{"compound": "Hf₂CoPt₃Si₄ (hafnium cobalt platinum silicide)", "space_group": "#115", "system": "+3% biaxial strain in the (001) plane", "method": "PBE", "magnetic moment [μB/atom]": 0.10}